Simulation summary

Compound, System, Method, Remark, Energy relative to the wurtzite phase [meV per formula unit]
rock salt Zn0.67Mg0.33O with Al on 12.5% of the cation sites and compensating vacancies on 6.25% of the cation sites, "stress-free, one quasi-random Zn23Mg16Al6O48 cell", PBEsol, the same calculation in r2SCAN+rVV10 missed its lab check, -5.4
rock salt AlN with P on 4.17% of the anion sites, "no external stress, supercell composition Al48P2N46", LDA, the same calculation in r2SCAN+rVV10 missed its lab check, 288.4
"zinc blende ZnO doped with Al on 12.5% of cation sites, charge-compensated by cation vacancies on 6.25% of cation sites", "fully relaxed Zn39Al6O48 supercell, one special quasi-random structure", LDA, not checked against measurements, 19.7
rock-salt ZnO co-doped with 4.17 at.% Na and 4.17 at.% Ga (cation basis), "fully relaxed Zn44Na2Ga2O48 supercell, one special quasi-random structure", HSE06 on r2SCAN+rVV10 geometries, the same calculation in r2SCAN+rVV10 missed its lab check, 234.5
zb-AlN supercell whose cation sublattice is 2.08% titanium and whose anion sublattice is 2.08% carbon, "fully relaxed Al47TiCN47 supercell, one special quasi-random structure", PBEsol, not checked against measurements, 46.1